Task: estimate the r²SCAN result for Ti$_{8}$O$_{2}$N$_{3}$ (C2/m).
Answer: magnetic moment 0.00 μB/atom